Cs5RbCl2Br4 (#12)
functional: LDA
remark: doubtful: it includes the strain energy of another functional's geometry
energy of mixing from Cs3ClBr2 and Rb3ClBr2 in the Immm structure: 3.670 meV/atom